| Formula | Symmetry | Method | Remark | Energy relative to wurtzite [meV atom⁻¹] |
|---|---|---|---|---|
| GaN (gallium(III) nitride) | P4₂/mnm | hybrid DFT (HSE06) | doubtful: it includes the strain energy of another functional's geometry | 52.02 |